{"formula": "the second intermediate in the aqueous cleavage of the Si-O bond of Si(OSiH3)2F-OSiH3 (a cluster model of SiO2) by acid hydrolysis with H3O⁺", "case": "3 further explicit waters, etchant at 1 mol/L, associative path; at this point: adduct", "xc": "B3LYP-D4/C-PCM", "length of the Si–O bond to the leaving group [Å]": 1.641}
{"formula": "surface reaction HCHO* → CH2* + O* on the (0001) face of ruthenium at an initial methylcyclopentadienyl (MeCp) coverage of 1.9 nm⁻²", "case": "1.59 nm² surface supercell", "xc": "rev-vdW-DF2", "remark": "this method missed its lab check on clean surfaces' barriers", "activation energy from the adsorbed reactant [eV]": 0.83, "activation barrier for the back reaction starting from separately adsorbed products [eV]": 1.83}
{"formula": "antiferrodistortive SrTiO3", "case": "substitutional Mo on the Ti site, charge +1, spin 1/2, about C1 symmetry, nucleus: Mo with 6 O at 1.86 to 2.02 Å, part of the defect and with the most spin", "xc": "PBEsol on HSE06 geometries", "remark": "some of the distortion may be the host's own", "local spin population from Voronoi analysis [electrons]": 0.466}
{"formula": "Si0.5Ge0.5(100)-p(2×2) (clean, asymmetric-dimer model)", "case": "I atom (bonded to Si) of intact adsorbed SiH2I2, adsorbed at an areal density of 0.82/nm²", "xc": "r2SCAN ΔSCF on r2SCAN+rVV10 geometries", "remark": "not checked against measurements; one random arrangement of the alloy; at best metastable, as a reacted form is lower; less sure, as electrons probably drifted into a level that the hole pulls down", "ΔBE(I 3d5/2) vs. I bonded to Si in SiH2I2(g) [eV]": -0.94, "electronic relaxation part of the iodine 3d5/2 XPS shift, referenced to I attached to Si in SiH2I2 vapour [eV]": -1.69}
{"formula": "AlSb", "sg": "F-43m", "case": "CTB on (111), ortho-twin", "xc": "HSE06 on r2SCAN geometries", "remark": "not checked against measurements", "fault energy per unit area [mJ/m²]": 12.3}
{"formula": "reaction Sc(N(CH3)2)2* + H* → Sc(N(CH3)2)* + HN(CH3)2* on Sc/Si-terminated ScSi(010) (axes c < a < b)", "xc": "harmonic transition-state theory on r2SCAN+rVV10//rev-vdW-DF2", "remark": "the same calculation in rev-vdW-DF2 missed its lab check on barriers; the saddle is only one stage's, and another may be higher; a lower minimum lies just before the saddle; DFT didn't follow the whole path", "common logarithm of the rate constant of the forward reaction in s⁻¹ per site, at 200 °C and unit coverages": -4.0, "common logarithm of the rate constant of the forward reaction in s⁻¹ per site, at 300 °C and unit coverages": -0.7, "common logarithm of the rate constant of the forward reaction in s⁻¹ per site, at 400 °C and unit coverages": 1.6}
{"formula": "interstitial Rh in amorphous TeO2", "case": "q = 0, average of the lowest-energy sites of the cells", "xc": "DFT-r2SCAN", "remark": "not checked against measurements; a learned potential made the glass", "dissolution energy relative to bulk Rh [eV]": 1.25, "solution energy relative to an isolated Rh atom [eV]": -4.16}
{"formula": "Al(CH3CH(CH2)CH3)(Me-amd)* → Al(CH3CH(CH2)CH3)* + Me-amd* on the Al/Ru-terminated RuAl(110) surface", "case": "Me-amd: N,N'-dimethylacetamidinate", "xc": "harmonic transition-state theory on RPBE//rev-vdW-DF2", "200 °C forward rate constant, log10(k/s⁻¹)": 7.7, "300 °C forward rate constant, log10(k/s⁻¹)": 8.5, "400 °C forward rate constant, log10(k/s⁻¹)": 9.0, "log10 of the reverse reaction rate per site in s⁻¹ at unit coverages and 300 °C": 6.8}
{"formula": "Nb4N3", "sg": "I4/mmm", "case": "vacancy-mediated migration of Si, on the Nb sublattice, in a pair with one Nb vacancy", "xc": "RPBE on r2SCAN geometries", "remark": "the same calculation in r2SCAN missed its lab check", "activation energy of diffusion at a fixed vacancy concentration [eV]": 3.03}
{"formula": "NbN", "sg": "P-6m2", "case": "dissolved Sn, rich limits set by the pure elements or spontaneous vacancies, ignoring other compounds", "xc": "PBEsol on r2SCAN geometries", "remark": "not checked against measurements", "equilibrium interstitial diffusion activation energy Q in the Nb-rich limit, measured from its lowest-energy site [eV]": 11.95, "equilibrium interstitial diffusion activation energy Q in the N-rich limit, measured from its lowest-energy site [eV]": 14.61}
{"formula": "Y,Ta-codoped polar orthorhombic HfO2 (Pca2₁) with 6.25% Y and 6.25% Ta on the cation sites", "case": "in-plane cell vectors of the polar phase's (001) plane scaled by 0% biaxial strain, own orientation of lowest energy, one special quasi-random Hf28Y2Ta2O64 cell", "xc": "DFT-r2SCAN", "remark": "not checked against measurements", "energy relative to the polar orthorhombic Pca2_1 film [meV per formula unit]": 0.0}
{"formula": "Nb(CH3)3Cl2(ads) → Nb(CH3)3Cl(ads) + Cl(ads) on Si-terminated NbSi2(10-12) at an Cl precoverage of 7.8 nm⁻²", "case": "1.53 nm² surface supercell", "xc": "RPBE//rev-vdW-DF2", "remark": "the layer has a lower arrangement that the search missed; the surface itself rearranges; the layer rearranges into a higher form than its reference, and a lower one may exist; it binds differently on the clean surface", "transition-state energy relative to that on the clean surface, both referenced to the gas phase [eV]": 5.41}
{"formula": "α-quartz SiO2(0001) slab with a geminal hydroxyl coverage of 9.7 OH/nm²", "case": "ordered monolayer of the silanetriol C7H10O3Si (O-H* + R-Si(OH)3 → O-Si(OH)2R* + H2O, R = benzyl), molecular coverage 3.25 nm⁻², 2 per periodic cell", "xc": "optB88-vdW on rev-vdW-DF2 geometries", "remark": "not checked against measurements; the silanes aren't cross-linked", "grafting energy per molecule from the vapour onto the ungrafted surface (favourable when negative) [eV]": -0.96}
{"formula": "aqueous conversion of [ZnI2(H2O)2] (tetrahedral, singlet) to [ZnI2(H2O)3] (trigonal bipyramidal, singlet)", "case": "equation balanced using liquid H2O", "xc": "LC-ωPBE-D3(BJ)/SMD//B3LYP-D4 with no outer waters", "remark": "not checked against measurements", "ΔG° at 25 °C [kJ/mol]": 12.5}
{"formula": "BiSbTe3", "sg": "P2/m", "case": "substitutional B on the Sb site, ordered compound, μ_i set to the pure elements", "xc": "DFT-HSE06", "remark": "an unsure finite-size correction; not checked against measurements", "formation energy with the Fermi level at midgap [eV]": 1.90, "stable charge state q at midgap E_F [e]": 0.00, "formation energy (charge 0, Fermi level at VBM) [eV]": 1.90}
{"formula": "Cl-passivated Si(111) (one Cl per top-layer Si) after substitution of F for Cl at 5.2 nm⁻²", "case": "recoil ejection of SiF from the surface, single trajectory, recoil energy 7.684 eV, whole SiF group kicked along the outward surface normal, 3 Si–Si bonds to the surface, group's Si atom 2.06 Å below the topmost atom, 1.15 nm² cell, 0 K", "xc": "r2SCAN molecular dynamics", "kinetic energy of the SiF centre-of-mass motion normal to the surface after 113.58 fs [eV]": 1.02}